DFT results

Within PBEsol on HSE06 geometries, the N_O–N_O pair in monoclinic ZrO₂ (space group P2₁/c) (charge +1, spin 1/2, on the O site with 3 Zr at a mean 2.09 Å and the O site with 3 Zr at a mean 2.09 Å, about C1 symmetry, nucleus: Zr with 5 O at 2.10 to 2.19 Å and 2 N at 2.11 to 2.21 Å, 2.11 Å from the atom with the most spin) (remark: the isotropic part lacks core polarization) is found to have an axial ⁹¹Zr hyperfine coupling b (A∥ = a + 2b) of -1.73 MHz.